Calculated properties

With PET-OMAD-S (machine-learned potential), we obtain for Lu4PtAuAg2 in R-3m a lowest optical phonon at the zone centre (negative if imaginary) of 42.72 cm⁻¹.
Calculations on a free-standing 2D crystal of NbSe2 (niobium diselenide) with DFT (r2SCAN) yield a lattice constant a of 3.480 Å, a mean distance to the nearest neighbour of 2.606 Å, a height between the outermost atoms of 3.320 Å, a shortest distance from Se to its first shell of neighbours of 2.606 Å and a longest distance from Se to its first shell of neighbours of 2.606 Å.